InAu2Ni (#123) was studied in PBEsol, where its density of states within about 0.4 eV of the Fermi level equals 0.470 states/eV per atom.
Within PBEsol, cesium substituting for barium (Cs_{Ba}) in MgCa2Ba (#12) (site fraction 1/8) is found to have a density of states within about 0.4 eV of the Fermi level of 1.133 states/eV per atom.
Within r2SCAN, Si substituting for As in Sc2AsO (R-3m) (1 in 7) is found to have a density of states within about 0.4 eV of the Fermi level of 0.363 states/eV per atom.
Within PBEsol, a neutral carbon-site vacancy (V_{C}) (site 2 of 4) in Ge2Si3C2 (#8) (42 atoms per supercell) is found to have a density of states within about 0.4 eV of the Fermi level of 0.191 states/eV per atom.
Sb substituting for Sn (8-fold site) in La2Rh4AgSn3 (C222) (1 in 9) was studied in rev-vdW-DF2, where its density of states within about 0.4 eV of the Fermi level equals 0.610 states/eV per atom.
Within r2SCAN, a neutral In interstitial in In4Ga3Te6Se (P-1) (28-atom cell) is found to have a density of states within about 0.4 eV of the Fermi level of 0.391 states/eV per atom.
Magnesium substituting for indium (Mg_{In}) (12-fold site) in In5FeLa (#123) (site fraction 1/20) was studied in r2SCAN+rVV10 (remark: not the ground state), where its density of states within about 0.4 eV of the Fermi level equals 0.515 states/eV per atom, its spin polarisation near the Fermi level equals -21.16 %, its net spin moment of the cell equals 8.371 μB and its largest spin moment on one atom equals 2.504 μB.
Within HISS, AlIn2Sb3 (#36) is found to have a density of states within about 0.4 eV of the Fermi level of 0.272 states/eV per atom.
Si substituting for Ti in 1T-TiSe2 (P-3m1) (1 in 9) was studied in r2SCAN+rVV10, where its density of states within about 0.4 eV of the Fermi level equals 0.265 states/eV per atom.
Within PBEsol, Zr2Ta2MoC5 (Cm) is found to have a density of states within about 0.4 eV of the Fermi level of 0.303 states/eV per atom.
Neutral antisite antimony on the selenium sublattice (Sb_{Se}) in Sb6S2Se2Te5 (#2) (30 atoms per supercell) was studied in r2SCAN+D3(BJ), where its density of states within about 0.4 eV of the Fermi level equals 0.281 states/eV per atom.
Within PBEsol, Ga4NiRuY2 (#38) is found to have a density of states within about 0.4 eV of the Fermi level of 0.608 states/eV per atom.
Within PBEsol, NiTa3S6 (#182) is found to have a density of states within about 0.4 eV of the Fermi level of 0.509 states/eV per atom, a spin polarisation near the Fermi level of 0.29 % and a largest spin moment on one atom of 0.679 μB.
Ru2LiNaO6 (#5) was studied in N12, where its density of states within about 0.4 eV of the Fermi level equals 0.502 states/eV per atom.
Within HSE06, Heusler AlCu2Ti is found to have a density of states within about 0.4 eV of the Fermi level of 0.318 states/eV per atom.
A neutral Y vacancy in Mg3Y3PdGa2 (P31m) (27-atom cell) was studied in PBEsol, where its density of states within about 0.4 eV of the Fermi level equals 0.773 states/eV per atom.